When the 70° asymmetric grain boundary (10 6̄ 4̄ 1)/(8 6̄ 2̄ 9̄) containing H solute atoms in close-packed hexagonal Ru (lowest arrangement found, 3.97 solute atoms per nm²) is calculated with r²SCAN, the minimum H–Ru separation is 1.78 Å, the mean net atomic charge of the H solutes from Bader analysis is -0.21 e and the average volume of the Voronoi polyhedra around the H solute atoms is 10.0 Å³.